HSE06 (relaxed in HSE06) predicts that interstitial H in amorphous Ga2O3 (mean over sites) (remark: a learned potential made the glass; not checked against measurements; the RPA puts such levels lower in energy) has a (+1/-1) transition level below the conduction band of -0.01 eV, a CTL (+1/-1) depth from the CBM, including any downhill hop at each charge of -0.01 eV and an Ec − E(+1/-1) (q = -1: hydride only) of -0.14 eV. HSE06 gives an O vacancy with one H inside, in amorphous GaZnO (cation ratio Ga:Zn = 1:1) (site-averaged (4 sites) with 1 Ga + 2 Zn in the surrounding shell) (remark: a learned potential made the glass; not checked against measurements; the RPA puts such levels lower in energy; some of its traps are shallow in r2SCAN, and may ionise in a larger cell) a (+1/-1) transition level below the conduction band of -0.09 eV and a CTL (+1/-1) depth from the CBM, including any downhill hop at each charge of -0.10 eV. HISS gives amorphous indium gallium oxide (In:Ga = 1:2) with self-trapped holes forming a peroxide defect of charge +2 (residing within a few Å of an O atom with states at the top of the valence band, original first shell: Ga at 1.84, 1.88 and 1.96 Å) (remark: a learned potential made the glass; not checked against measurements, and a related check on crystals missed; one site in one model) a (+2/0) transition level below the conduction band of 2.41 eV and a (+2/0) transition level above the valence band of 1.59 eV. DD-PBE0 predicts that nitrogen incorporated in place of oxygen in a low-density amorphous InGaZnO4 network (mass density 4.75 g/cm³) (O site, d(Ga–O) = 1.86, 1.89 Å and d(In–O) = 2.23 Å in the defect-free cell) (remark: a learned potential made the glass; not checked against measurements, and a related check on crystals missed; one site in one model; includes a lasting rearrangement of the glass) has a (+1/-1) transition level below the conduction band of 1.62 eV and a (+1/-1) transition level above the valence band of 2.63 eV. HSE06 gives one N atom replacing one O atom in amorphous Ga-Zn oxide (Ga:Zn atomic ratio 1:5) (at the oxygen site with four zinc nearest neighbours at 1.85, 1.94, 2.02 and 2.44 Å prior to defect formation) (remark: a learned potential made the glass; not checked against measurements, and a related check on crystals missed; a single hole may be bound too weakly; one site in one model; includes a lasting rearrangement of the glass) a (+1/0) donor level below the conduction band of 0.88 eV, a (0/-1) acceptor level below the conduction band of 0.91 eV, a (+1/0) donor level above the valence band of 1.66 eV and a (0/-1) acceptor level above the valence band of 1.63 eV. HISS predicts that a-In-Ga-Zn-O (In:Ga:Zn = 2:1:3) containing an H_i defect (sample average) (remark: a learned potential made the glass; not checked against measurements) has a conduction band minimum minus the (+1/-1) transition level from the lowest formation energy over sites in each charge state (only the hydride included for -1) of -0.68 eV. DD-PBE0 predicts that molecular O2 at an interstitial site in a-In-Ga-O (In:Ga atomic ratio 2:1) (at the edge of a void, settling at charge 0 as a triplet O2 molecule attached by a 2.46 Å O–In bond, the remaining O having zero metal coordination) (remark: a learned potential made the glass; not checked against measurements, and a related check on crystals missed; one site in one model) has a (0/-2) transition level below the conduction band of 1.43 eV, a (0/-1) acceptor level below the conduction band of 1.73 eV and a (-1/-2) double acceptor level below the conduction band of 1.12 eV. r²SCAN predicts that an intact O2 molecule in the interstitial space of amorphous In–Ga–Zn oxide (In/Ga/Zn = 1/2/1) (at the edge of a void, where it stays an S = 1 O2 molecule at net charge 0, neither O attached to a metal atom) (remark: a learned potential made the glass; not checked against measurements, and a related check on crystals missed; one site in one model) has a (0/-2) transition level below the conduction band of 0.42 eV, a (0/-1) acceptor level below the conduction band of 0.56 eV and a (-1/-2) double acceptor level below the conduction band of 0.27 eV. r2SCAN+rVV10 predicts that a vacancy of B beside an adatom of H in free-standing monolayer h-BN (remark: the conduction band edge is a weakly bound state; such values missed their lab check) has a (0/-1) acceptor level below the conduction band of 3.30 eV. HSE06 gives a-In-Ga-Zn-O (In:Ga:Zn = 1:3:6) containing an O_i defect (at a site where it rests at charge 0 as a peroxide ion, with O bonded to Ga at 2.25 Å, In at 2.27 Å, and O bonded to Ga at 1.92 Å, Zn at 2.03 Å, Zn at 2.27 Å) (remark: a learned potential made the glass; not checked against measurements, and a related check on crystals missed; the RPA puts such levels lower in energy; one site in one model) a (0/-2) transition level below the conduction band of 0.93 eV. r²SCAN gives F occupying the oxygen site in amorphous 2:1:1 In-Ga-Zn oxide (O site originally coordinated by two Zn at 1.91 and 1.95 Å and two In at 2.13 and 2.14 Å) (remark: a learned potential made the glass; not checked against measurements; one site in one model; may include the glass's own relaxation; in a larger cell the conduction band may take its electrons; includes a lasting rearrangement of the glass) a (+1/-1) transition level below the conduction band of -0.73 eV. DD-PBE0 gives N occupying the oxygen site in amorphous 5:1:6 In-Ga-Zn oxide (where the host O had one 1.82 Å bond to Ga and two bonds to In of 2.15 and 2.16 Å) (remark: a learned potential made the glass; not checked against measurements, and a related check on crystals missed; a single hole may be bound too weakly; one site in one model; may include the glass's own relaxation) a (+1/0) donor level below the conduction band of 0.44 eV, a (0/-1) acceptor level below the conduction band of 0.53 eV, a (+1/0) donor level above the valence band of 2.51 eV and a (0/-1) acceptor level above the valence band of 2.42 eV. HISS predicts that interstitial O in amorphous In-Ga-Zn oxide (In:Ga:Zn = 1:4:1) (at a site where it rests at charge 0 as a peroxide ion, with O bonded to In at 2.19 Å, In at 2.19 Å, and O bonded to Ga at 1.87 Å, In at 2.27 Å) (remark: a learned potential made the glass; not checked against measurements, and a related check on crystals missed; a single hole may be bound too weakly; one site in one model; includes a lasting rearrangement of the glass; a lower form of another sort isn't counted) has a (0/-1) acceptor level below the conduction band of 1.29 eV, a (-1/-2) double acceptor level below the conduction band of 2.24 eV, a (0/-1) acceptor level above the valence band of 2.46 eV and a (-1/-2) double acceptor level above the valence band of 1.51 eV. HSE06 predicts that one F atom replacing one O atom in amorphous In-Zn oxide (In:Zn atomic ratio 1:5) (where the host O had one 1.98 Å bond to Zn and two bonds to In of 2.09 and 2.10 Å) (remark: a learned potential made the glass; not checked against measurements; one site in one model; in a larger cell the conduction band may take its electrons; includes a lasting rearrangement of the glass) has a (+1/-1) transition level below the conduction band of -0.52 eV. HSE06 gives an interstitial O2 molecule in amorphous In-Ga-Zn oxide (In:Ga:Zn = 3:1:1) (at a site beside a void where it rests at charge 0 as a triplet O2 molecule, with O bonded to no metal, and O bonded to no metal) (remark: a learned potential made the glass; not checked against measurements, and a related check on crystals missed; one site in one model) a (0/-2) transition level below the conduction band of 0.16 eV, a (0/-1) acceptor level below the conduction band of 0.43 eV and a (-1/-2) double acceptor level below the conduction band of -0.11 eV. r²SCAN predicts that one N atom replacing one O atom in amorphous In-Zn oxide (In:Zn atomic ratio 2:1) (In–O bond distances of 2.04, 2.05 and 2.11 Å at this oxygen site before the defect is introduced) (remark: a learned potential made the glass; not checked against measurements, and a related check on crystals missed; a single hole may be bound too weakly; one site in one model) has a (0/-1) acceptor level below the conduction band of 0.14 eV and a (0/-1) acceptor level above the valence band of 0.69 eV. DD-PBE0 predicts that one N atom replacing one O atom in amorphous In-Ga oxide (In:Ga atomic ratio 3:1) (O site with Ga–O = 1.97 Å and In–O = 2.12, 2.19, 2.32 Å before defect formation) (remark: a learned potential made the glass; not checked against measurements, and a related check on crystals missed; a single hole may be bound too weakly; one site in one model) has a (+1/0) donor level below the conduction band of 0.68 eV, a (0/-1) acceptor level below the conduction band of 0.60 eV, a (+1/0) donor level above the valence band of 2.42 eV and a (0/-1) acceptor level above the valence band of 2.50 eV. DD-PBE0 predicts that an O vacancy with one H inside, in amorphous InGaO (cation ratio In:Ga = 1:1) (site average) (remark: a learned potential made the glass; not checked against measurements; some of its traps are shallow in r2SCAN, and may ionise in a larger cell) has a (+1/-1) transition level below the conduction band of -0.34 eV and a CTL (+1/-1) depth from the CBM, including any downhill hop at each charge of -0.46 eV. HSE06 (relaxed in HSE06) predicts that N on O's site in amorphous In-Zn oxide (In:Zn = 1:2) (at an O site originally bonded to Zn at 1.88 Å, Zn at 1.92 Å, Zn at 1.94 Å, Zn at 2.12 Å) (remark: a learned potential made the glass; not checked against measurements, and a related check on crystals missed; one site in one model) has a (+1/0) donor level below the conduction band of 0.55 eV, a (0/-1) acceptor level below the conduction band of 0.28 eV, a (+1/-1) transition level above the valence band of 1.65 eV, a (+1/0) donor level above the valence band of 1.51 eV and a (0/-1) acceptor level above the valence band of 1.79 eV. r²SCAN predicts that a-In-Ga-Zn-O (In:Ga:Zn = 4:2:3) containing an O_i defect (at a site where it rests at charge 0 as a peroxide ion, with O bonded to Ga at 1.96 Å, Zn at 2.07 Å, and O bonded to Zn at 2.19 Å, In at 2.29 Å, In at 2.37 Å) (remark: a learned potential made the glass; not checked against measurements, and a related check on crystals missed; the RPA puts such levels lower in energy; one site in one model) has a (0/-2) transition level below the conduction band of 0.36 eV. HSE06 predicts that one N atom replacing one O atom in amorphous In-Zn oxide (In:Zn atomic ratio 1:3) (O site originally coordinated by two Zn at 1.92 and 2.15 Å and two In at 2.17 and 2.43 Å) (remark: a learned potential made the glass; not checked against measurements, and a related check on crystals missed; the RPA puts such levels lower in energy; one site in one model; includes a lasting rearrangement of the glass) has a (+1/-1) transition level below the conduction band of 0.76 eV. HSE06 (relaxed in HSE06) predicts that one N atom replacing one O atom in amorphous Ga-Zn oxide (Ga:Zn atomic ratio 2:1) (O site, defect-free cell: d(O–Ga) = 1.94, 2.13 Å, d(O–Zn) = 1.97, 1.98 Å) (remark: a learned potential made the glass; not checked against measurements, and a related check on crystals missed; the RPA puts such levels lower in energy; one site in one model) has a (+1/-1) transition level below the conduction band of 1.92 eV. DD-PBE0 predicts that an intact O2 molecule in the interstitial space of amorphous In–Ga–Zn oxide (In/Ga/Zn = 5/1/3) (at the edge of a void, where it stays an S = 1 O2 molecule at net charge 0, neither O attached to a metal atom) (remark: a learned potential made the glass; not checked against measurements, and a related check on crystals missed; one site in one model; includes a lasting rearrangement of the glass) has a (0/-2) transition level below the conduction band of 0.47 eV and a (-1/-2) double acceptor level below the conduction band of 0.20 eV. HSE06 predicts that missing oxygen atom in amorphous In-Ga oxide with an In-to-Ga atomic ratio of 1:5 (O environment 1In + 2Ga, 9-site mean) (remark: a learned potential made the glass; not checked against measurements; the RPA puts such levels lower in energy) has a (+2/0) transition level below the conduction band of 0.46 eV.